Simulation summary

gaseous NiF2, name: nickel difluoride by ωB97X-D3(BJ) => zero-point energy 0.103 eV
NiSi₂ (nickel disilicide) (Fm3̄m, #225), freestanding [100]-oriented nanowire, 0.86 nm in diameter,, 24 atoms/cell, cell formula Ni₈Si₁₆, 300 K, I ∥ wire axis by PBEsol on rescaled r²SCAN geometries (remark: not checked against measurements; run without spin, though it may be magnetic) => ballistic conductance (Fermi level shifted by -0.2 eV) 4.06 G₀, ballistic conductance (Fermi level shifted by -0.1 eV) 5.02 G₀, ballistic conductance (Fermi level shifted by +0.1 eV) 6.81 G₀, ballistic conductance (Fermi level shifted by +0.2 eV) 6.62 G₀
isolated neutral He–Ne diatomic system, lowest electronic state found, relative to the separated-atom limit by scalar-relativistic ωB97M-V (remark: the same calculation in r2SCAN missed its lab check on noble gases' repulsion below 80 eV) => interaction energy (0.05 Å apart) 4237.9 eV, interaction energy (0.07 Å apart) 2733.2 eV, interaction energy (0.1 Å apart) 1661.7 eV, interaction energy (0.125 Å apart) 1185.9 eV, interaction energy (0.15 Å apart) 880.5 eV, interaction energy (0.2 Å apart) 521.3 eV
amorphous SiO₂ with 4.1 OH/nm², reaction O-H* + Ru(PhEt)(Et-chd) → O-Ru(PhEt)(Et-chd·H)* (Ru(PhEt)(Et-chd) = (1-ethyl-1,4-cyclohexadiene)(ethylbenzene)ruthenium), surface cell area 1.45 nm² by r²SCAN+rVV10 (remark: not checked against measurements; one patch of a glass that a learned potential made; the slab has a lower form) => reaction energy (from the separated reactants to the adsorbed products) -1.47 eV
Co2Si-type dinickel germanide, r2SCAN-relaxed structure, b < a < c by DFT-PBEsol => ballistic conductance per area (across the (111) plane) 0.633 ×10¹⁵ S/m²
Si(100)-p(2×2) (clean, buckled dimers), surface Si atom (bonded to 3 Si, and to Cl of the adsorbate; 0.4 Å below the adsorbate-free surface's top heavy atom) beside intact adsorbed AlMe2Cl, at a coverage of 0.85/nm² by r²SCAN+rVV10 (remark: partly dissociated, with a bond stretched by over 18%; at best metastable, as a reacted form is lower) => shortest bond length Si-Si 2.35 Å, longest bond length Si-Si 2.40 Å, bond length Si-Cl (to the adsorbate) 2.20 Å
RuLu (Pm3̄m, #221), geometry optimized at the r²SCAN level by r²SCAN + SOC + Boltzmann transport with a constant mean free path (remark: the same calculation in r2SCAN missed its lab check) => apparent carrier density from the size of the mean Hall coefficient at 295 K 5.89 ×10²² cm⁻³, Hall mobility at 295 K per nm of mean free path 1.51 cm²/(V s)
hydrogen-covered Si₀.₅Ge₀.₅ (001) surface with 2×1 periodicity, apart from the reaction site, reaction SiHCl3(g) → SiHCl2* + Cl* (dissociative adsorption) at the two atoms of one dimer (bare Si and bare Si), 2.46 nm² supercell by rev-vdW-DF2//r²SCAN+rVV10 (remark: not checked against measurements; one random arrangement of the alloy) => adsorption energy before reaction (negative if bound) -0.40 eV, reaction energy (from the separated reactants to the product) -2.23 eV
SnO2 (P42/mnm) with Nb on 4.17% of the Sn sites (1.1×10²¹ cm⁻³), periodic array of neutral dopants, at the undoped r2SCAN lattice, no spin-orbit coupling by DFT (r2SCAN) (remark: the same calculation in HSE06 missed its lab check; dopant states pin the Fermi level, so the carrier count is an estimate) => optical effective mass along c (undoped host with as many electrons in rigid bands) 0.274 m_e, optical effective mass perpendicular to c (undoped host with as many electrons in rigid bands) 0.332 m_e
(101̄0)-plane 180° domain wall of wz-CdS, m-plane IDB*, +3% basal-plane biaxial strain by HSE06 on r²SCAN+rVV10 geometries (remark: not checked against measurements) => wall energy 74.1 mJ/m², barrier for the whole wall to move one step 127.0 mJ/m²
In-Ga-Zn oxide (amorphous, 1:3:6 metal atomic ratio), Zn atom (neighbours O at 1.90, 1.92, 1.94 and 2.02 Å; nearest metal Zn at 3.04 Å; 2.38 Å from the defect) at an O vacancy (charge +1; the missing O was bonded to 1 Ga and 3 Zn; nearest metals Zn at 1.8 Å, Ga at 1.8 Å, Zn at 2.4 Å, Zn at 2.7 Å and Zn at 3.3 Å) by HSE06 on r²SCAN geometries (remark: not checked against measurements; a learned potential made the glass; the isotropic part lacks core polarization; this form is never the stable one in HSE06) => isotropic ⁶⁷Zn hyperfine coupling -6.2 MHz, principal ⁶⁷Zn hyperfine value (smallest in size) -4.7 MHz, principal ⁶⁷Zn hyperfine value (middle in size) -6.3 MHz, principal ⁶⁷Zn hyperfine value (largest in size) -7.6 MHz
H-covered GaN(0001), strained by +1.5% in its plane, reaction H* + H* → H2(g) (recombinative desorption) at two neighbouring top atoms (Ga-H and Ga-H), 0.75 ML H coverage, 1.08 nm² surface cell by RPBE//r²SCAN+rVV10 (remark: not checked against measurements) => reaction energy (to the separated products) 1.96 eV, reaction energy (to the adsorbed products, before desorption) 2.01 eV, desorption energy of the gaseous product -0.05 eV